First-principles data

We ran HISS on an N dangling bond (backed by three Ga) near the interface of Al2O3 on GaN(0001) (1.3 Å into the GaN from interface 2, the N face, (000-1), of GaN against Al2O3) (remark: one site in one model; the same calculation in HSE06 failed its lab check on Si and SiC) and found that its transition level above valence band of GaN (0/-1) is 1.79 eV.